First-principles data

At the MACE-MPA-0+D3(BJ) (machine-learned potential) level, Ga3AsSb2 in I-4m2 (-2.4% uniaxial strain along [001]) shows a lowest q = 0 optical phonon frequency ν_opt (minus sign if imaginary) of 53.65 cm⁻¹.

At the DFT-PBEsol level, AlFe2V in Fm-3m, No. 225 (-1.5% uniaxial strain parallel to [001]) shows a lowest q = 0 optical phonon frequency ν_opt (minus sign if imaginary) of 236.6 cm⁻¹.

At the PBE+D3(BJ) level, 3R-MoSSe in R3m, No. 160 shows a lowest q = 0 optical phonon frequency ν_opt (minus sign if imaginary) of 206.1 cm⁻¹.

At the DFT-PBE level, RbO4Cl in F-43m (on the lattice of CsO4Cl) shows a lowest q = 0 optical phonon frequency ν_opt (minus sign if imaginary) of -58.60 cm⁻¹.

At the SevenNet-l3i5 (machine-learned potential) level, LiNb4O5F in P4/mmm shows a lowest q = 0 optical phonon frequency ν_opt (minus sign if imaginary) of -187.7 cm⁻¹.

According to Tersoff (force field), GeSi3 in R3m, No. 160 ((0001)-plane biaxial strain: +3%) has a lowest q = 0 optical phonon frequency ν_opt (minus sign if imaginary) of 136.8 cm⁻¹.

According to DFT-PBEsol, an atomically thin sheet of HfO2 has a lowest q = 0 optical phonon frequency ν_opt (minus sign if imaginary) of 301.1 cm⁻¹.

At the MACE-MPA-0 (machine-learned potential) level, Ni4As3Bi in Pmm2, No. 25 shows a lowest q = 0 optical phonon frequency ν_opt (minus sign if imaginary) of 40.67 cm⁻¹.

According to rigid-ion Morse (force field), SnGe2SiO8 in Pmmm, No. 47 has a lowest q = 0 optical phonon frequency ν_opt (minus sign if imaginary) of -101.9 cm⁻¹.

At the MACE-MPA-0 (machine-learned potential) level, Ru2SrPbO6 in Fm-3m, No. 225 shows a lowest q = 0 optical phonon frequency ν_opt (minus sign if imaginary) of -187.7 cm⁻¹.

At the GFN1-xTB (tight binding) level, ZB GaAs ((001)-plane biaxial strain: +3%) shows a lowest q = 0 optical phonon frequency ν_opt (minus sign if imaginary) of 200.2 cm⁻¹.

According to PBE+D4, KLiSe in P4/nmm (+1.6% uniaxial strain along [100], other dimensions held) has a lowest q = 0 optical phonon frequency ν_opt (minus sign if imaginary) of 90.03 cm⁻¹, an orientationally averaged electronic relative permittivity εr,∞ of 4.043 and a zero-frequency electronic refractive index (directional average) of 2.011.

At the PET-MAD-S 1.6 (machine-learned potential) level, Zn4Te3Se in P-43m, No. 215 shows a lowest q = 0 optical phonon frequency ν_opt (minus sign if imaginary) of 61.03 cm⁻¹.

At the PET-OMat-S (machine-learned potential) level, AlZr3Nb2 in R32, No. 155 shows a lowest q = 0 optical phonon frequency ν_opt (minus sign if imaginary) of 15.44 cm⁻¹.

At the DFT-PBE level, an atomically thin sheet of Bi2Se3 (in-plane strain: +3%, biaxial) shows a lowest q = 0 optical phonon frequency ν_opt (minus sign if imaginary) of 35.54 cm⁻¹.

At the DFT-PBE level, AlGa3N4 in Cm, No. 8 shows a lowest q = 0 optical phonon frequency ν_opt (minus sign if imaginary) of 144.7 cm⁻¹, an orientationally averaged electronic relative permittivity εr,∞ of 5.564 and a zero-frequency electronic refractive index (directional average) of 2.359.

According to DFT-PBEsol, Sn2SSe in R-3m, No. 166 ((11-20)-plane biaxial strain: -1%) has a lowest q = 0 optical phonon frequency ν_opt (minus sign if imaginary) of 32.48 cm⁻¹.

At the CHGNet 0.3.0 (machine-learned potential) level, TaBiV2O10 in Pm shows a lowest q = 0 optical phonon frequency ν_opt (minus sign if imaginary) of -208.3 cm⁻¹.

At the PBE+D3(BJ) level, Ga4TeSeS2 in P3m1 shows a lowest q = 0 optical phonon frequency ν_opt (minus sign if imaginary) of 21.26 cm⁻¹.

At the SevenNet-0 (machine-learned potential) level, δ-WN in P-6m2 shows a lowest q = 0 optical phonon frequency ν_opt (minus sign if imaginary) of 303.3 cm⁻¹.

At the vdW-DF-cx level, CaSrF4 in P4/nmm, No. 129 shows a lowest q = 0 optical phonon frequency ν_opt (minus sign if imaginary) of 80.66 cm⁻¹.

According to DFT-PBE, Ge5HfN8 in Pm, No. 6 has a lowest q = 0 optical phonon frequency ν_opt (minus sign if imaginary) of 69.96 cm⁻¹ and an orientationally averaged electronic relative permittivity εr,∞ of 5.631.

At the DFT-PBE level, ZrSi4C5 in R3m, No. 160 (at the lattice parameters of GeSi4C5) shows a lowest q = 0 optical phonon frequency ν_opt (minus sign if imaginary) of 11.74 cm⁻¹.

At the GFN1-xTB (tight binding) level, Al3Ga2P3As2 in Cm, No. 8 shows a lowest q = 0 optical phonon frequency ν_opt (minus sign if imaginary) of 61.81 cm⁻¹.